First-principles data

spinel lithium zinc niobate by PBE → theoretical band gap 2.95 eV
MgZnGa$_4$O$_8$ (F$\bar{4}$3m) by HSE06@PBE → theoretical band gap 4.28 eV; vs observed: Zn0.5Mg0.5Ga2O4 (alloy, spinel, Fd-3m): optical gap = 4.75 eV (single crystal, optical absorption)
Ca$_2$SiO$_4$ (calcium orthosilicate) (P6$_3$mc) by HSE06@PBE → theoretical band gap 4.90 eV
Sc$_2$GeSiO$_7$ (Cm) by HSEsol → theoretical band gap 6.48 eV
rhombohedral lanthanum iron oxide by HSE06 → theoretical band gap 3.45 eV
Au$_9$HgSn$_2$ (C2) by PBE → theoretical band gap 0.00 eV
SiGe (P3m1), uniaxial strain ∥ [1$\bar{1}$00]: -1.5%, transverse dimensions constant by r2SCAN+rVV10 → theoretical band gap 0.54 eV; vs observed: Si0.5Ge0.5 (alloy, amorphous): optical gap = 1.43 eV (film, hydrogenated a-Si,Ge:H, about 50 at.% Ge, magnetron sputtered, Tauc plot)
HfZrGe$_2$O$_8$ (I$\bar{4}$) by GW (G₀W₀@PBE) → theoretical band gap 5.76 eV
SnSi$_5$ (P3m1) by PBE (remark: doubtful: the gap is so narrow that the bands may be crossed or inverted) → theoretical band gap 0.09 eV
SrPbTi$_2$O$_6$ (I4mm), -0.75% [001] uniaxial strain by PBE → theoretical band gap 1.87 eV; vs observed: Pb0.5Sr0.5TiO3 (alloy): optical gap = 3.55 eV (film)
ZnSiN$_2$ (zinc silicon nitride) (P3m1) by B3LYP → theoretical band gap 2.50 eV
Cs2SrV4O12 (P4/mmm), +3% uniaxial strain along [001] by GLLB-SC → theoretical band gap 4.32 eV
Ti$_3$PtSi$_4$ (Pm), -4.5% [001] uniaxial strain by PBEsol → theoretical band gap 0.00 eV
β-magnesium dihydride (Pa$\bar{3}$) by LAK → theoretical band gap 3.47 eV
CdHgSSe (P3m1), +0.8% [0001] uniaxial strain by HSE06 → theoretical band gap 0.49 eV
Hf$_2$TiSiO$_8$ (Cmm2) by PBE0 → theoretical band gap 4.50 eV